First-principles data

Within r2SCAN+rVV10, MoO₂Cl₂ on GaN(0001) covered by F at three-quarters of a monolayer, counted per top Ga atom (associative (non-dissociative) adsorption at 0.95 nm⁻²) (remark: the slab has an unscreened polarization field; a bond of the surface opens) is found to have a net Bader charge on the adsorbate of 0.09 e and a vacuum level shift on adsorption of -0.88 eV. A Ga vacancy defect neighboring Ga-site Mg in beta-Ga₂O₃ in C2/m (at Ga sites with 4 O neighbors (average 1.84 Å) and 6 O neighbors (average 2.00 Å), spin moment 2 μB in the -2 charge state and 1 μB in the -3 charge state, with the -2 charge state in a metastable structure) was studied in r2SCAN + one-dimensional multiphonon theory with HSE06 coupling (remark: the pair isn't bound at some charges; an unsure charge correction; its two charges lie on unlike sites; from an extrapolated curve; other routes probably dominate; depends on where the coupling is taken; such values missed their lab check badly, and real capture can be far faster), where its direct multiphonon capture cross-section at 300 K (electron capture at charge -2) equals 2.1e-24 cm². Within DFT-LDA, Co at the Σ9 (114)[11̄0] symmetric tilt grain boundary in fcc Rh (sitting substitutionally on Rh positions, solute excess counted as 3.26 solute atoms per nm²) is found to have a magnetic moment of the Co solute of 1.55 μB. Within LAK on r2SCAN geometries, bulk InP (F-43m) in which 1.56% of the indium sites are occupied by lead (impurity density 3.1×10²⁰ cm⁻³) (non-SOC calculation, ordered array of charge-neutral dopants, undoped r2SCAN+rVV10 cell parameters) (remark: not checked against measurements) is found to have a mean energy of the minority-spin Pb s level in the conduction band (above the valence band edge) of 1.67 eV, a bottom of the minority-spin Pb s level in the conduction band (above the valence band edge) of 1.58 eV, a top of the minority-spin Pb s level in the conduction band (above the valence band edge) of 1.72 eV, a filling of the minority-spin Pb s level in the conduction band of 0.0 % and a share on Pb of the minority-spin Pb s level in the conduction band of 27 %.